DFT results

Formula & Space group & System & Functional & Remark & Total spin magnetic moment of the cell [μ_B] & Largest single-site spin moment (m$_{max}$) [μ_B] \\
\hline
Ba2CoWO6 & Fm-3m & neutral Ba vacancy, 30-atom cell & PBEsol & - & 11 & 2.832 \\
ordered Mg$_{0.2}$Zn$_{0.8}$O & Imm2 & neutral missing Zn atom (V$_{\mathrm{Zn}}$) (site 1 of 2), periodic cell with 30 atoms & PBEsol & doubtful: the moment doesn't fit the electron count, so bands are partly filled on this k-mesh & 1.76 & 0.242 \\
Al3 In2 N6 Sc1 & P3m1 & neutral Sc self-interstitial (Sc$_{\mathrm{i}}$), periodic cell with 36 atoms & PBEsol & - & 0.994 & 0.207 \\
germanium diselenide & Fdd2 & Sb-on-Ge substitution (Sb$_{\mathrm{Ge}}$) (site 1 of 2), 16.7% Sb doping & PBE & - & 1 & 0.141 \\
ordered In$_{0.5}$Ga$_{0.5}$P & Cm & Hf-on-In substitution (Hf$_{\mathrm{In}}$) (site 1 of 2), 16.7% Hf doping & PBEsol & doubtful & 0.445 & 0.171 \\
SnSiC2 & P3m1 & Al substituting for Sn (site 1 of 3), 1 in 9 & mBJ & doubtful & 0.250 & 0.042 \\
willemite-II Si3N4 & I-43d & B substituting for Si, 1 in 12 & LDA & - & 1.002 & 0.039 \\
chalcopyrite BeSiAs$_{2}$ & - & neutral missing As atom (V$_{\mathrm{As}}$), periodic cell with 32 atoms & r²SCAN & - & 0.999 & 0.136 \\
Ge1 O6 Si2 & C2 & Sb-on-Ge substitution (Sb$_{\mathrm{Ge}}$), sublattice concentration 1/4 & PBE & - & 1 & 0.218 \\
In3GaTeSe3 & P3m1 & Si substituting for In (next to 1 In and 3 Se), 16.7% Si & r2SCAN+D3(BJ) & doubtful & 0.184 & 0.056 \\
In3GaN4 & P3m1 & neutral N vacancy (site 3 of 4), 32-atom cell & PBEsol & doubtful & 0.117 & 0.013 \\
Bi2 Mn1 Se4 & P$\bar{1}$ & Pb-on-Bi substitution (Pb$_{\mathrm{Bi}}$) (7-fold site), sublattice concentration 1/8 & PBEsol & not the ground state & 19 & 4.073 \\